Simulation summary

When H_i point defect near the interface of a-ZrO2 on a-Al2O3 (0.6 Å from interface 1 in a-Al2O3, bonded to 1 O for q = +1 and to 2 Zr for q = -1) is calculated with HISS (remark: one site in one model; shallow levels aren't counted), the stable charge state q at EF = EV (amorphous ZrO2) is 1 e and the stable charge state with the Fermi level at the conduction band minimum of a-ZrO2 is -1 e.